formula	space group	method	result
trigonal As1 Se2	P3̄m1, trigonal	GGA-PBEsol	ρ 6.096 g cm⁻³; average nearest-neighbor distance 2.680 Å; a-axis lattice constant 3.801 Å; c-axis length 5.069 Å; mean Se-site bond distance (CN = 6) 2.822 Å
tetragonal Al4 Pb2 Pt1 Sc2	I4/mmm, tetragonal	r²SCAN	ρ 7.311 g cm⁻³; average nearest-neighbor distance 2.723 Å; a-axis lattice constant 4.327 Å; c-axis length 19.59 Å; mean Pb-site bond distance (CN = 9) 3.031 Å
trigonal Ag1 Co7 Ni2	P3m1, trigonal	r²SCAN	ρ 9.273 g cm⁻³; average nearest-neighbor distance 2.441 Å; a-axis lattice constant 2.530 Å; c-axis length 20.61 Å; mean Ag-site bond distance (CN = 12) 2.668 Å
orthorhombic C1 Ge5	Fmmm, orthorhombic	r²SCAN	ρ 5.105 g cm⁻³; average nearest-neighbor distance 2.201 Å; a-axis lattice constant 3.858 Å; lattice parameter b 9.354 Å; c-axis length 27.05 Å; first-shell ⟨d⟩ at the Ge site 2.369 Å
monoclinic Ga4 O7 Sn1	Pc, monoclinic	r²SCAN	ρ 4.987 g cm⁻³; average nearest-neighbor distance 1.863 Å; a-axis lattice constant 6.402 Å; lattice parameter b 5.327 Å; c-axis length 10.37 Å; ∠(a, c) of the conventional cell 106.3 °
hexagonal Ge1 Sn1	P6₃mc, hexagonal	r²SCAN	ρ 5.530 g cm⁻³; average nearest-neighbor distance 2.649 Å; a-axis lattice constant 4.317 Å; c-axis length 7.119 Å; mean Sn-site bond distance (CN = 4) 2.652 Å
tetragonal Cs1 Nb1 O3	P4mm, tetragonal	HSE	ρ 5.032 g cm⁻³; average nearest-neighbor distance 2.108 Å; a-axis lattice constant 3.812 Å; c-axis length 6.220 Å; mean Cs-site bond distance (CN = 12) 3.336 Å
monoclinic Hg1 Rb2 Se2	C2/m, monoclinic	r²SCAN	ρ 4.439 g cm⁻³; average nearest-neighbor distance 2.874 Å; a-axis lattice constant 16.12 Å; lattice parameter b 5.317 Å; c-axis length 4.625 Å; ∠(a, c) of the conventional cell 92.44 °